At the r2SCAN ΔSCF on r2SCAN+rVV10 geometries level, a surface Hf atom (bonded to 6 O, and to O of the adsorbate; 3.2 Å below the adsorbate-free surface's top heavy atom) beside intact adsorbed tBuCOOH on OH-terminated amorphous HfO2 (6.7 OH nm⁻²) (surface coverage 0.84 nm⁻²) (remark: its lab check passed, but had no case like this; one small patch, and a learned potential made the glass; its calibration, in a metal, may not carry over; at best metastable, as a reacted form is lower; less sure for a transition metal in a compound) shows an EB(Hf 4f7/2) (adsorbate-free surface E_vac = 0, calibrated to one experimental line) of 20.86 eV.